Computed values

| Compound | System | Functional | Remark | Segregation energy from a substitutional site in bulk W (negative if bound) [eV] |
|---|---|---|---|---|
| Mo at the W Σ3 (111) symmetric tilt GB with [1-10] tilt axis (bcc) | substituting on the most compressed W site, one solute atom per 0.70 nm² | r2SCAN meta-GGA | this method missed its lab check | -0.06 |